Calculated properties

| formula | symmetry | case | method | site-averaged isomer shift δ_IS (rel. to Ir metal) [mm/s] |
|---|---|---|---|---|
| MgIr2O6 | P321, trigonal | Ir-193 Moessbauer spectrometry | r2SCAN | -0.37 |
| Ir12In2Si7 | P-6, hexagonal | Ir-193 Moessbauer spectrometry | r2SCAN | -0.54 |
| La6RuIr2Pt | R3, rhombohedral | Ir-193 Moessbauer spectrometry | r2SCAN | 3.34 |
| YIr2GeSi | P4/nmm | 193Ir Mössbauer spectrum | r2SCAN | 0.53 |
| Rh3Ir2 | P21/m | 193Ir Mössbauer spectrum | r2SCAN | 0.51 |
| Sr2Ir12Si7 | P-3, trigonal | Ir-193 Moessbauer spectrometry | r2SCAN | -0.40 |
| V5CoIr4 | P4/mmm, tetragonal | Ir-193 Moessbauer spectrometry | r2SCAN | 1.31 |
| Sr3GaIrO7 | Cm, monoclinic | Ir-193 Moessbauer spectrometry | r2SCAN | -0.41 |
| NiRu2Ir6 | C2/m | 193Ir Mössbauer spectrum | r2SCAN | 0.48 |
| Fe2CoIr3 | Cmmm, orthorhombic | Ir-193 Moessbauer spectrometry | r2SCAN | 0.09 |
| Mo4Ir5Zn | P4/mmm | 193Ir Mössbauer spectrum | r2SCAN | 0.81 |
| Y2MgIr4Ga3 | P-4m2, tetragonal | Ir-193 Moessbauer spectrometry | r2SCAN | 0.60 |
| AlIr2O6 | P321, trigonal | Ir-193 Moessbauer spectrometry | r2SCAN | -0.76 |
| Sc4MgIr5 | P4/mmm, tetragonal | Ir-193 Moessbauer spectrometry | r2SCAN | 0.84 |
| ScIr4B | P6/mmm, hexagonal | Ir-193 Moessbauer spectrometry | r2SCAN | 0.44 |
| Ta3V3Ir2 | Pmm2, orthorhombic | Ir-193 Moessbauer spectrometry | r2SCAN | 1.84 |
| Sr2Ir4ZnGa3 | P-4m2, tetragonal | Ir-193 Moessbauer spectrometry | r2SCAN | 0.40 |
| Zr2TiIr3 | Imma, orthorhombic | Ir-193 Moessbauer spectrometry | r2SCAN | 1.19 |
| Sr4CoIr3O12 | P-1, triclinic | Ir-193 Moessbauer spectrometry | r2SCAN | -0.79 |
| Sc4Ir3Pd | P4/mmm, tetragonal | Ir-193 Moessbauer spectrometry | r2SCAN | 1.38 |
| FeIr5Al4 | P4/mmm, tetragonal | Ir-193 Moessbauer spectrometry | r2SCAN | -0.42 |
| Sr2Ir4Ge3Sb | P-4m2, tetragonal | Ir-193 Moessbauer spectrometry | r2SCAN | -0.03 |
| Mg2RuIr5B2 | P4/mbm | 193Ir Mössbauer spectrum | r2SCAN | -0.09 |
| Cr3RuIr4 | Pmma, orthorhombic | Ir-193 Moessbauer spectrometry | r2SCAN | 1.04 |
| Ir2Ga | Cmc21 | 193Ir Mössbauer spectrum | r2SCAN | -0.53 |
| IrSe2 | Pnma, orthorhombic | Ir-193 Moessbauer spectrometry | r2SCAN | -0.63 |
| Mg2Ir3Si | Cmmm | 193Ir Mössbauer spectrum | r2SCAN | -0.45 |
| Ba4Ir3TaO12 | R-3m, rhombohedral | Ir-193 Moessbauer spectrometry | r2SCAN | -1.26 |
| Sr2Ir2GaSn3 | Cm, monoclinic | Ir-193 Moessbauer spectrometry | r2SCAN | 0.07 |
| TaIr5Al4 | P4/mmm, tetragonal | Ir-193 Moessbauer spectrometry | r2SCAN | -0.11 |
| Y2HfIr4Ge3 | P-4m2, tetragonal | Ir-193 Moessbauer spectrometry | r2SCAN | 0.41 |
| SrIr2Si2 | P4/nmm, tetragonal | Ir-193 Moessbauer spectrometry | r2SCAN | 0.69 |